Calculated properties

formation of MoOCl* and NH3* from MoO(NH3)Cl* on the Mo/N-terminated (001) facet of β-phase Mo2N
functional: rev-vdW-DF2
molybdenum-nitrogen distance in the activated complex (bond being broken): 2.67 Å
TS imaginary mode frequency with a frozen slab (absolute value): 158 cm-1
net Bader charge of the adsorbate at the transition state: -0.65 e
ZPE difference between transition state and initial state: -0.05 eV

reaction Mo(CH3C(CH2)(CH3)N)((CH3)3CN)Cl2* → Mo((CH3)3CN)Cl2* + CH3C(CH2)(CH3)N* on Mo(110)
functional: rev-vdW-DF2
remark: the barrier may be far too high, as the path may not begin at the reactant's lowest pose; further bonds break past the saddle
molybdenum-nitrogen distance in the activated complex (bond being broken): 2.90 Å
TS imaginary mode frequency with a frozen slab (absolute value): 87 cm-1
net Bader charge of the adsorbate at the transition state: -2.63 e
ZPE difference between transition state and initial state: -0.03 eV

reaction Mo(N(CH3)2)4* → Mo(N(CH3)2)3* + N(CH3)2* on Si-terminated hexagonal MoSi2(10-11)
functional: rev-vdW-DF2
remark: the saddle has no imaginary mode on a rigid slab; further bonds break past the saddle
molybdenum-nitrogen distance in the activated complex (bond being broken): 2.98 Å
net Bader charge of the adsorbate at the transition state: -0.71 e
ZPE difference between transition state and initial state: -0.03 eV